Simulation summary

At the HSE06 on r2SCAN+rVV10 geometries level, an isolated slab with 5 metal-atom layers built from bulk non-polar Pbcn HfO2 in the (100) orientation (indexing cell: 4.9 × 5.7 × 5.2 Å, adsorbates: none) (remark: not checked against measurements) shows a surface energy (mean of both faces) of 1.9 J/m², an energy relative to the bulk monoclinic (P21/c) phase of 785.2 meV per cation, an energy of the crystal that it was cut from relative to the bulk monoclinic (P21/c) phase of 65.5 meV per cation and a magnitude of the difference between its faces' vacuum levels of 0.00 eV.